compound; space group; functional; result
EuMn₂O₃; P3̄m1, No. 164; HSE06 hybrid DFT; computed least direct gap 0.99 eV
CoF₃; C2/m, No. 12; r2SCAN+U+rVV10; computed least direct gap 2.61 eV
Na₂Cu₃O₄; C2/m, No. 12; HSE06 hybrid DFT; computed least direct gap 2.83 eV
SnGe₄O₉; C2, No. 5; GW (G0W0@r2SCAN); "computed least direct gap 5.83 eV; quasiparticle weight at valence top 0.80; quasiparticle weight at conduction bottom 0.82; computed band gap with spin-orbit coupling 5.68 eV; computed least direct gap with spin-orbit coupling 5.80 eV"
AgS2Cl; C2/m; HSE06 hybrid DFT; "computed least direct gap 1.10 eV; computed band gap with spin-orbit coupling 0.87 eV"
BaGdAgFeO₅; P4mm, No. 99; HSE06 hybrid DFT; computed least direct gap 1.45 eV
Tl2SbI5; C2/m; r2SCAN+rVV10; "computed least direct gap 0.54 eV; computed band gap with spin-orbit coupling 0.32 eV"
SrNi(SeO₄)₂; R3̄, No. 148; HSE06 hybrid DFT; computed least direct gap 5.35 eV
CsAcSeS; R3m, No. 160; HSE06 hybrid DFT; "computed least direct gap 3.64 eV; computed band gap with spin-orbit coupling 3.37 eV; computed least direct gap with spin-orbit coupling 3.55 eV"
CsLiPbF₆; P312, No. 149; HSE06 hybrid DFT; "computed least direct gap 5.70 eV; computed band gap with spin-orbit coupling 5.59 eV; computed least direct gap with spin-orbit coupling 5.68 eV"
LiTlMnCl₆; P312, No. 149; HSE06 hybrid DFT; "computed least direct gap 1.93 eV; computed band gap with spin-orbit coupling 1.94 eV"
Cs₂CoI₅; I4mm, No. 107; HSE06 hybrid DFT; computed least direct gap 0.46 eV
Cu3Mg(OH)6Cl2; P-3m1; HSE06 hybrid DFT; computed least direct gap 4.04 eV
Li₂TlPuCl₈; Cmmm, No. 65; HSE06 hybrid DFT; computed least direct gap 1.85 eV
ZnRuTaO₆; P4₂nm, No. 102; HSE06 hybrid DFT; computed least direct gap 2.21 eV
CdIn₂Br₄; Pbam, No. 55; r2SCAN+rVV10; computed least direct gap 2.11 eV
RbGdSe₂; R3̄m, No. 166; HSE06 hybrid DFT; computed least direct gap 2.85 eV
LaMgReO₆; P312, No. 149; HSE06 hybrid DFT; "computed least direct gap 3.53 eV; computed band gap with spin-orbit coupling 3.32 eV; computed least direct gap with spin-orbit coupling 3.43 eV"
C₁₅H₁₅NO₄; P1̄, No. 2; HSE06 hybrid DFT; "computed least direct gap 2.96 eV; computed band gap with spin-orbit coupling 2.32 eV"
Cs₂RbTl₃Br₆; C2/m, No. 12; HSE06 hybrid DFT; "computed least direct gap 4.14 eV; computed band gap with spin-orbit coupling 3.82 eV; computed least direct gap with spin-orbit coupling 3.92 eV"
NbSe2Br2; C2/m; GW (G0W0@r2SCAN); "computed least direct gap 2.06 eV; quasiparticle weight at valence top 0.75; quasiparticle weight at conduction bottom 0.77; computed band gap with spin-orbit coupling 2.02 eV; computed least direct gap with spin-orbit coupling 2.05 eV"
C₆H₂F₄; C2/c, No. 15; r2SCAN+rVV10; computed least direct gap 4.00 eV
CsBaAu3H6; R3; HSE06 hybrid DFT; "computed least direct gap 3.43 eV; computed band gap with spin-orbit coupling 3.16 eV; computed least direct gap with spin-orbit coupling 3.19 eV"
MgCo2(PO4)2; P21/c; r2SCAN+U; computed least direct gap 3.81 eV